Computed values

When the gas-phase reaction Co(acac)3 + NH3 → Co(NH2)(acac)2 + Hacac (acac: acetylacetonato) is calculated with PBE0-D3(BJ) (remark: not checked against measurements; the products need a change of spin; a lower saddle may have been missed; the barrier from the reactants' complex may be much higher), the activation enthalpy at 298 K (one step, from separated reactants) is 112.0 kJ/mol and the activation entropy at 298 K and 1 bar (one step, from separated reactants) is -138 J/(mol K).